First-principles data

r2SCAN+rVV10 predicts that a free-standing (011) film of 6 cation layers cut from polar orthorhombic (Pca21) ZrO2 (polar axis c, with 3 H2O taken up on each face and 1 × (H⁺ taken off on the positive face and H⁺ added on the negative face) per 38 Å² cell) (remark: the same calculation in HSE06 missed its lab check; sensitive to the arrangement of H; the k-mesh can miss a band edge) has an IE from the bulk valence band edge (P⁺ face) of 6.47 eV and a bulk-referenced ionization potential of the negatively polarized surface of 6.18 eV.
r2SCAN+rVV10 gives a free-standing (110) film of 8 cation layers cut from monoclinic (P21/c) Hf0.5Zr0.5O2 (Hf and Zr in alternate planes, with 1 × (O replaced by 2 F) on each face per 38 Å² cell) (remark: the same calculation in HSE06 missed its lab check; the k-mesh can miss a band edge) an E$_{vac}$ − E$_{VBM}$(bulk) on the side with the higher vacuum level of 8.42 eV and an E$_{vac}$ − E$_{VBM}$(bulk) on the side with the lower vacuum level of 8.37 eV.
one-shot HSE06 on r2SCAN+rVV10 orbitals and geometries gives a free-standing (100) film of 5 cation layers cut from antipolar orthorhombic (Pbca) HfO2 (indexed on a 10.0 × 5.2 × 5.0 Å cell, bare) (remark: this method missed its lab check; the k-mesh can miss a band edge) an E$_{vac}$ − E$_{VBM}$(bulk) on the side with the higher vacuum level of 8.74 eV and an E$_{vac}$ − E$_{VBM}$(bulk) on the side with the lower vacuum level of 8.49 eV.